Computed values

r²SCAN+rVV10 shifted to the HSE06 gap run on AgSeH in Aem2 finished: index of refraction along a at a wavelength of 589 nm = 2.56, n (E ∥ b, λ = 589 nm) = 2.60, index of refraction for c-polarized light (589 nm) = 2.70
r²SCAN+rVV10 shifted to the HSE06 gap run on C₅H₇N₅O₂S in P2₁/c, No. 14 finished: long-wavelength index of refraction = 1.70, electronic dielectric constant = 2.90, real refractive index (589 nm) = 1.73, birefringence in the long-wavelength limit = 0.192, birefringence value (Δn) at λ = 589 nm = 0.212, V-number = 32
r2SCAN run on YSc₂Pt₃ in P4/mmm, No. 123 finished: plasma frequency ωp = 6.31 eV, root-mean-square Fermi velocity = 6.99 ×10⁵ m/s, ρλ = 9.05 ×10⁻¹⁶ Ω m², min. plasma freq. = 5.68 eV, Drude plasma energy (maximum over directions) = 6.60 eV, ρλ product along the best axis = 8.75 ×10⁻¹⁶ Ω m²
r²SCAN+rVV10 run on Cs₄La₃USe₈ in R3̄m, No. 166 finished: nearest-neighbour U–Se distance = 2.99 angstrom, nearest-neighbour La–Se distance = 3.03 angstrom, nearest-neighbour Cs–Se distance = 3.61 angstrom